Computed values

tetragonal HfO2 (P42/nmc) with cation sites 12.5% occupied by V and 3.12% vacant as charge compensation, stress-free, one quasi-random Hf27V4O64 cell | HSE06 (remark: not checked against measurements; the tetragonal cell is distorted, and is tetragonal only on average) | shortest edge of the pseudocubic cell 5.041 Å | middle edge of the pseudocubic cell 5.051 Å | longest edge of the pseudocubic cell 5.258 Å
hydroxyl-covered (0001) face of alpha-Al2O3 bearing 15.3 bridged OH groups per square nanometre, C atom (in C9H21O3Ti; bonded to H, O and 2 C; one of 3 alike) of the adsorbed product of the step O-H* + Ti(OiPr)4 → O-Ti(OiPr)3* + iPrOH, coverage 0.73 per nm² | HSE06 ΔSCF on r2SCAN+rVV10 geometries (remark: its lab check passed, but had no case like this; the product may have lower forms) | core-level C 1s binding energy (from the vacuum level of the adsorbate-free surface, calibrated to one measured line) 290.36 eV
HF2⁻-mediated Zr–O bond cleavage in the Zr(OH)3-OSi(OH)3 cluster model of zirconium silicate in aqueous solution, 3 further explicit waters, etchant at 1 mol/L, a path on which the metal first binds the new group | r2SCAN-D4/SMD//B3LYP-D4 (remark: this method missed its lab check; the change with temperature is unreliable; the metal has fewer neighbors than in many solids, so may react far more easily than its film; the metal may hold too few waters; ωB97M-V's barriers on metals are below measured ones; forms with a further bridge, which can be much lower, were left out) | log10 of the Eyring rate per bond in s⁻¹ (80 °C, 1 mol/L of etchant) 5.6
an interstitial O2 molecule in amorphous In-Ga-Zn oxide (In:Ga:Zn = 1:1:2), at a site beside a void where it rests at charge 0 as a triplet O2 molecule, with O bonded to no metal, and O bonded to no metal | DD-PBE0 (remark: a learned potential made the glass; not checked against measurements, and a related check on crystals missed; one site in one model) | transition level below conduction band (0/-2) 1.00 eV | transition level below conduction band (0/-1) 1.42 eV | transition level below conduction band (-1/-2) 0.57 eV
solid C4H9F3Ge (SMILES [CH3][Ge]([CH3])([CH3])[C](F)(F)F), molecular crystal, space group P21/m, 2 formula units per primitive cell, hypothetical packing copied from the Si analogue | rev-vdW-DF2 (remark: this method missed its lab check on differences between like compounds; this functional's sublimation energies depend on the pseudopotentials) | static sublimation energy (no vibrations) 54.4 kJ/mol | sublimation enthalpy at 298 K 49.0 kJ/mol | energy to separate the crystal into unrelaxed molecules 55.3 kJ/mol | energy change of a free molecule on relaxing from its shape in the crystal -0.9 kJ/mol
Si-rich hydrogenated amorphous silicon nitride (a-SiN:H, 13 at.% H, Si52N56H16 supercell), reaction Si-Si + HF → Si-F + H-Si of one molecule with one Si-Si bond, at one 2.41 Å bond picked as typical, with the attacked Si bonded to 1 H, 2 N and 1 Si, and the leaving Si to 3 N and 1 Si at angles of 107°, 110° and 111° to the bond | rev-vdW-DF2 on r2SCAN+rVV10 geometries (remark: barely checked against measurements; the glass is a bond-switching model; other bonds change too; probably about 0.2 eV too low, to judge by coupled cluster on molecules) | transition-state energy (relative to the free gas and the empty glass) 1.55 eV | activation barrier (from the molecule's lowest state beside the bond) 1.55 eV
gaseous SiMe3(OtBu)⁺, doublet, cation of: (tert-butoxy)trimethylsilane | ωB97X-D3(BJ) | largest C-Si-O angle 121 degrees
amorphous InGaZnO4 of low density (5.24 g/cm³), Zn atom (bonded to 4 O; 3.50 Å from the defect) at interstitial H (charge -1; as H on metal; nearest metals Zn at 1.8 Å, In at 1.9 Å, In at 2.8 Å, Ga at 2.8 Å and In at 3.1 Å) | HSE06 on r2SCAN geometries (remark: such values missed their lab check; a learned potential made the glass; usually not the lowest form at this charge) | quadrupole coupling C_Q of ⁶⁷Zn 20.0 MHz
dissociation of adsorbed C2H5 into adsorbed CH3CH and H on Ir(111) | optB88-vdW//rev-vdW-DF2 (remark: the same calculation in rev-vdW-DF2 missed its lab check) | activation barrier from the adsorbed reactant 0.44 eV
NF3 adsorbed on Si(100)-(2×1) with one OH and one H per dimer, all OH on the same side of the row, coverage 0.85 per nm², reacted: split into N (on Si) and 3 × F (on Si), 3 F-N bonds opened | ωB97M-V//r2SCAN+rVV10 (remark: not checked against measurements; other products may be lower) | reactive adsorption energy from the gas (negative if exothermic) -10.92 eV
S-for-Si substitution at the (113) twin boundary of C54-TiSi2, 2.79 solute atoms per nm², with a the shortest axis and c the longest | r2SCAN + Landauer transport (remark: this method missed its lab check on pure metals' clean boundaries; the solute changed the boundary's structure; may not be converged) | specific resistance added to the clean boundary's 0.47 fΩ m² | specific resistance 2.14 fΩ m² | mean electron reflection probability 56.2 % | Landauer conductance per area 0.2626 ×10¹⁵ S/m²
clean Si0.5Ge0.5(001)-2×1, band of the Si-Si stretch of SiH3 bonded to Si (mixed with the motion of the slab's own bonds; one mode per cell) at the reacting site after the step SiH4(g) → SiH3* + H* (at the two atoms of one dimer (bare Si and bare Si)), 2.5 nm² cell | PBEsol (remark: not checked against measurements; the product may have lower forms; rough, from few k-points) | infrared intensity (per cell, summed over both in-plane directions) 0.5 km/mol
P21/c monoclinic HfO2 with 6.25% La and 3.12% Ce cation-site substitution and 1.56% compensating O-site vacancies, stress-free, one quasi-random Hf29La2CeO63 cell | HSE06 (remark: not checked against measurements) | computed band gap (counting any defect levels) 3.73 eV
SiH3(NiPr2) adsorbed on hydroxylated hexagonal La2O3(0001) with 10.0 OH per nm², coverage 0.83 per nm², intact | r2SCAN+rVV10 (remark: one of several forms of this termination; the surface is metastable, as it has a lower form) | deformation energy of the surface 0.54 eV | deformation energy of the adsorbate 1.33 eV | interaction energy of the deformed adsorbate and surface -2.88 eV | nonlocal dispersion term of the adsorption energy -0.59 eV
a-Si3N4 surface bearing 4.3 NH2 groups and 4.3 NH groups per nm², reaction [C2H3O2]* + Mo(MeCp)(CO)2(NO) → [C2H3O2]Mo(MeCp)(CO)(NO)* + CO (Mo(MeCp)(CO)2(NO) = dicarbonyl(methylcyclopentadienyl)(nitrosyl)molybdenum) at a full inhibitor layer of acetic acid (bound by AcOH + NH2* → C2H3O2* + NH3; 4.3 per nm²), 1.16 nm² cell, gas at 10 Pa | transition-state theory on ωB97M-V//r2SCAN+rVV10 (remark: not checked against measurements; an unconfirmed saddle; its edge-sharing tetrahedra may be unusually reactive; one patch of a glass that a learned potential made; the slab has a lower form; with estimated vibrations) | log10 of the net rate per site in s⁻¹, ignoring competing reactions (150 °C) -14.4 | log10 of the net rate per site in s⁻¹, ignoring competing reactions (250 °C) -12.0 | log10 of the net rate per site in s⁻¹, ignoring competing reactions (350 °C) -10.3
monoclinic AlCu (No. 12), randomly distributed substitutional Cu on Al sites, 6.0 per 100 lattice sites, or 12% of the Al sites, atoms at rest, averaged over directions | LDA + Kubo-Greenwood on PBEsol geometries (remark: not checked against measurements) | residual resistivity 14.4 μΩ cm | residual resistivity per defect concentration 2.4 μΩ cm per % of sites